Crystal  Symmetry  Functional  Average volume per atom [Å³ per atom]
Ca₃AsP  Pnma  DFT-r2SCAN  26.1
RuO₃  P2₁/c  HSE06+D3  11.1
CdAuS₂  Cmmm  DFT-r2SCAN  20.1
BaNiAlSi₂  Pnma  DFT-r2SCAN  20.7
Ba₂La₂NbAs₅  P1̄  DFT-r2SCAN  32.4
MnVO₄  I4₁md  r2SCAN+U  9.6
Nb₂VO₃  P4/mmm  DFT-r2SCAN  11.8
HfTe₂  Fd3̄m  r2SCAN+rVV10  31.1